DFT results

Q: What does r²SCAN give for La₃Rh₂ (R3̄)?
A: The atomic volume is 26.5 Å³ per atom.

Q: What does r²SCAN+rVV10 give for C₇H₁₂AlBCl₆N₂ (P2₁)?
A: The atomic volume is 13.1 Å³ per atom.